Formula & Space group & Theory & Lowest optical-branch frequency at the BZ center (negative for an imaginary mode) [cm-1] \\
\hline
Ga2Si4O11 & P-1 & MACE-MPA-0+D3(BJ) (machine-learned potential) & -155.0 \\